DFT results

Formula, Theory, Remark, Result
"Fm-3m CaO(100) on P63/mmc BaNiO3(10-10), fit 2", r2SCAN+rVV10 with HSE06 band edges, -, barrier height for holes going from CaO to BaNiO3 0.911 eV; barrier height for electrons going from BaNiO3 to CaO 3.03 eV
"Fd-3m Co3O4(110) on Fd-3m Ge(110), fit 2", r2SCAN+rVV10 with HSE06 band edges, -, barrier height for holes going from Co3O4 to Ge -2.08 eV; barrier height for electrons going from Ge to Co3O4 0.448 eV
tetragonal AcOCl (001)/tetragonal AgLaOS (001) interface, r2SCAN+rVV10 with HSE06 band edges, -, barrier height for holes going from AcOCl to AgLaOS -3.28 eV; barrier height for electrons going from AgLaOS to AcOCl 0.0212 eV
orthorhombic YBO3 (100)/cubic PbSe (100) interface, r2SCAN+rVV10 with HSE06 band edges, -, barrier height for holes going from YBO3 to PbSe -3.11 eV; barrier height for electrons going from PbSe to YBO3 3.69 eV
trigonal MgBe2N2 (0001)/cubic InSb (111)A interface, r2SCAN+rVV10 with HSE06 band edges, -, barrier height for holes going from MgBe2N2 to InSb -2.11 eV; barrier height for electrons going from InSb to MgBe2N2 3.23 eV
perovskite NdScO3 (100)/tetragonal AlInP2 (112) [zincblende (110)] interface, r2SCAN+rVV10 with HSE06 band edges, 4f levels left out, barrier height for holes going from NdScO3 to AlInP2 -2.47 eV; barrier height for electrons going from AlInP2 to NdScO3 1.47 eV
"orthorhombic AgCuS (110)/mullite-type Bi2Al4O9 (001) interface, coincidence cell 2", r2SCAN+rVV10 with HSE06 band edges, -, barrier height for holes going from AgCuS to Bi2Al4O9 2.18 eV; barrier height for electrons going from Bi2Al4O9 to AgCuS -0.550 eV
rhombohedral InGaZnO4 (11-20)/trigonal SiO2 (10-10) interface, r2SCAN+rVV10 with HSE06 band edges, -, barrier height for holes going from InGaZnO4 to SiO2 0.940 eV; barrier height for electrons going from SiO2 to InGaZnO4 -3.94 eV
cubic BaF2 (110)/cubic Y3Al5O12 (110) interface, r2SCAN+rVV10 with HSE06 band edges, -, barrier height for holes going from BaF2 to Y3Al5O12 -3.31 eV; barrier height for electrons going from Y3Al5O12 to BaF2 -0.722 eV
I-42m Cu2CdSnTe4(101) on Fm-3m ZrO2(111), r2SCAN+rVV10 with HSE06 band edges, -, barrier height for holes going from Cu2CdSnTe4 to ZrO2 3.61 eV; barrier height for electrons going from ZrO2 to Cu2CdSnTe4 -0.875 eV
R-3m YOF(0001) on R-3m NaLuS2(0001), r2SCAN+rVV10 with HSE06 band edges, -, barrier height for holes going from YOF to NaLuS2 -2.55 eV; barrier height for electrons going from NaLuS2 to YOF 0.857 eV
orthorhombic SrSi6N8 (100)/cubic BaSnO3 (100) interface, r2SCAN+rVV10 with HSE06 band edges, -, barrier height for holes going from SrSi6N8 to BaSnO3 1.79 eV; barrier height for electrons going from BaSnO3 to SrSi6N8 3.65 eV